Simulation summary

[r²SCAN + T-matrix and Boltzmann transport] 4H-SiC, Cl incorporated on the C sublattice (Cl_C), 4H polytype, hexagonal (h) C site, neutral, 1 unpaired electron(s), 1e20 defects/cm³, 300 K, relaxation-time approximation (remark: this method missed its lab check; leaves out scattering by the defect's spin or reorientation): phonon frequency at 50% cumulative lattice thermal conductivity = 2.7 THz, phonon mean-free-path threshold below which 50% of heat conduction occurs = 1600 nm
[HSE06 (partly with r²SCAN force constants) + T-matrix and Boltzmann transport] GaInZnO₄ (R3m), Ir incorporated on the Zn sublattice (Ir_Zn), ordered host, 1×10²⁰ defects per cm³ in charge state +3, at 300 K, within the RTA, excluding free-carrier scattering (remark: the same calculation in r2SCAN missed its lab check on dopants that give free carriers; the defect's scattering is probably a little low; the real, disordered material conducts heat much less well): phonon frequency at 50% cumulative lattice thermal conductivity = 1.3 THz, phonon mean-free-path threshold below which 50% of heat conduction occurs = 250 nm
[PBEsol (partly with r²SCAN force constants) + T-matrix and Boltzmann transport] diamond (C), substitutional Mg atom (Mg_C), neutral defect with 2 unpaired electrons, concentration 1 × 10²⁰ cm⁻³, T = 300 K, RTA (remark: the same calculation in r2SCAN missed its lab check; leaves out scattering by the defect's spin or reorientation; rough, as its spin state depends on the k-points; sensitive to a small gap between the defect's levels): phonon frequency at 50% cumulative lattice thermal conductivity = 14 THz, phonon mean-free-path threshold below which 50% of heat conduction occurs = 63 nm
[PBEsol (partly with r²SCAN force constants) + T-matrix and Boltzmann transport] bixbyite In₂O₃ (Ia3̄), N interstitial (Nᵢ), charge state +3, free-carrier scattering neglected, defect concentration 1 × 10²⁰ cm⁻³, T = 300 K, RTA (remark: the same calculation in r2SCAN missed its lab check on dopants that give free carriers; the defect's scattering is probably a little low; rough, as an atom is too loosely held to be harmonic): phonon frequency at 50% cumulative lattice thermal conductivity = 1.2 THz, phonon mean-free-path threshold below which 50% of heat conduction occurs = 160 nm